Calculated properties

[r2SCAN] Cd3 Hg1 S2 Se1 Te1 [Amm2] (remark: doubtful: the gap is so narrow that the bands may be inverted): mean electron mass = 0.06 m_e
[MS1] Tl2O2ClBr [Pmm2], sheet, 1 layer: mean electron mass = 0.36 m_e
[r2SCAN] O2 Se1 Sr4 Te1 [Amm2]: mean electron mass = 0.33 m_e
[r2SCAN] Au1 Br2 Na1 [R-3m]: mean electron mass = 0.44 m_e